First-principles data

amorphous In-Ga-Zn oxide (In:Ga:Zn = 1:1:4), O atom (bonded to 4 Zn; 3.53 Å from the defect) at interstitial H (charge -1; as a hydroxyl; nearest metals Zn at 2.3 Å, Zn at 2.5 Å, Zn at 2.5 Å, Zn at 2.6 Å and Ga at 2.9 Å) by LAK on r2SCAN geometries (remark: such values missed their lab check; a learned potential made the glass; it may ionize in a larger cell; metals trap two of the electrons, and in HSE06 such forms are almost never as stable as charge +1; includes a lasting rearrangement of the glass; the sign means little, as η is near 1) → ¹⁷O NMR quadrupolar coupling parameter C_Q 1.78 MHz
one additional Ar atom incorporated in an amorphous Ta₄N₅ matrix, in one cell, at the highest saddle of the easiest endless path, with nearby atoms Ta 2.41, N 2.42, N 2.46, N 2.46, Ta 2.47, N 2.49, N 2.60, N 2.65, Ta 2.79, Ta 2.85, Ta 2.88, Ta 3.06 Å away, without zero-point energy by DFT (r2SCAN) (remark: not checked against measurements; a cell of the glass isn't fully settled; the settled glass's own saddles weren't calculated, which makes the barrier unsure; a most stable site has a host atom moved to another place, and a lower one may have been missed; for H in metallic glasses such barriers are mostly above the measured ones; a learned potential made the glass) → diffusion activation energy 6.07 eV